First-principles data

formula & space group & theory & remark & energy of mixing ΔE_mix (reference states: SnGe2SiO8 and SnHf2SiO8, both in space group Pmmm) [meV atom⁻¹] \\
\hline
HfSnGeSiO8 & No. 47 & DFT (PBE) & doubtful: the cell and its end members may not have kept one structure & 50.44 \\